{"compound": "In2HfBr2I4", "space_group": "C2/m", "method": "HSE06", "volume [Å³ per atom]": 40.0}
{"compound": "Zn2Pt3", "space_group": "R-3m, rhombohedral", "method": "PBEsol", "volume [Å³ per atom]": 14.5}
{"compound": "MoMn2Al5", "space_group": "I4/mmm, tetragonal", "system": "-1.5% uniaxial strain along [100]", "method": "r2SCAN", "volume [Å³ per atom]": 14.1}
{"compound": "Sc2Pt11AuIn2", "space_group": "I4/mmm, tetragonal", "method": "PBEsol", "volume [Å³ per atom]": 15.8}
{"compound": "KFeP", "space_group": "P4/nmm, tetragonal", "system": "at 1.5 GPa", "method": "MACE-MPA-0 (machine-learned potential)", "volume [Å³ per atom]": 23.9}
{"compound": "Zn4S2SeTe", "space_group": "P3m1", "system": "-1% uniaxial strain along [0001]", "method": "PBEsol", "volume [Å³ per atom]": 21.9}
{"compound": "krypton", "space_group": "R-3m, rhombohedral", "system": "at 8 GPa", "method": "rVV10", "volume [Å³ per atom]": 28.4}
{"compound": "SnHg3S4", "space_group": "P-43m, cubic", "system": "-1% biaxial strain in the (001) plane", "method": "PBEsol", "volume [Å³ per atom]": 26.9}
{"compound": "LaH2Br", "space_group": "R-3m", "method": "rev-vdW-DF2", "volume [Å³ per atom]": 18.5}
{"compound": "spinel Y2CdS4", "space_group": "Fd-3m, cubic", "method": "revTPSS", "volume [Å³ per atom]": 25.5}
{"compound": "Pb4CdTe5", "space_group": "I4/mmm, tetragonal", "system": "+2% biaxial strain in the (001) plane", "method": "GFN1-xTB (tight binding)", "volume [Å³ per atom]": 31.1}
{"compound": "MnGe", "space_group": "P213", "method": "r2SCAN", "remark": "doubtful", "volume [Å³ per atom]": 13.8}
{"compound": "Zr3Pt2NiGe3", "space_group": "P3m1", "method": "PET-OMat-S+D3(BJ) (machine-learned potential)", "volume [Å³ per atom]": 18.4}
{"compound": "TcCuF6", "space_group": "R-3, rhombohedral", "system": "+1.5% biaxial strain in the (0001) plane", "method": "r2SCAN", "volume [Å³ per atom]": 12.4}
{"compound": "Cs3LuF6", "space_group": "Fm-3m", "method": "SCAN+rVV10", "volume [Å³ per atom]": 23.2}
{"compound": "WMoPd4", "space_group": "P4/mmm, tetragonal", "method": "EAM (force field)", "volume [Å³ per atom]": 15.9}